Computed values

formula  symmetry  theory  colour CIELAB (L*)  colour CIELAB (a*)  colour CIELAB (b*)  colour CIELAB (C*)
orthorhombic BaPtBiAs  Cmcm  r2SCAN+rVV10  73  2  0.00  2
SrAg2SnSi  I4mm  r2SCAN  70  -2  -5  5